Crystal & Case & Functional & Remark & ¹¹⁵In C_Q [MHz] & Electric field gradient asymmetry parameter \\
\hline
amorphous InGaZnO$_{4}$ quenched at 270 K/ps & In atom (bonded to 6 O; 3.73 Å from the defect) at an O vacancy holding one H (charge -1; as H on metal; the missing O was bonded to 1 In, 1 Ga and 2 Zn; nearest metals Ga at 1.7 Å, Zn at 1.9 Å, In at 2.1 Å, Zn at 2.2 Å and Zn at 3.4 Å) & DFT-r2SCAN & such values missed their lab check, which had only other elements; a learned potential made the glass; metals trap two of the electrons, and in HSE06 such forms are almost never as stable as charge +1 & -121 & 0.86 \\